compound  space group  system  method  substitution energy [eV]
PbZrO3  Imma  Nb substituting for Zr, 1 in 6  r2SCAN  3.0
RbNbCl6  R-3m  Se substituting for Cl, 1 in 24  PBEsol  2.5